Calculations on Mg on B's site next to Mg on B's site in h-BN (P63/mmc) (at the measured lattice, charge 0) with DFT (r2SCAN) (remark: such values missed their lab check, which had only other elements) yield an initial-state shift in B 1s core-electron binding energy (ΔCEBE) from its perfect-crystal value, for a single atom 2.3 Å from the defect center of -1.51 eV, an initial-state shift in B 1s core-electron binding energy (ΔCEBE) from its perfect-crystal value, for a single atom 2.4 Å from the defect center of -0.41 eV, an initial-state shift in B 1s core-electron binding energy (ΔCEBE) from its perfect-crystal value, for a single atom 3.2 Å from the defect center of -0.71 eV, an initial-state shift in B 1s core-electron binding energy (ΔCEBE) from its perfect-crystal value, for a single atom 3.4 Å from the defect center of -1.08 eV, an initial-state shift in B 1s core-electron binding energy (ΔCEBE) from its perfect-crystal value, for a single atom 3.5 Å from the defect center of -0.65 eV and an initial-state shift in B 1s core-electron binding energy (ΔCEBE) from its perfect-crystal value, for a single atom 3.6 Å from the defect center of 0.74 eV.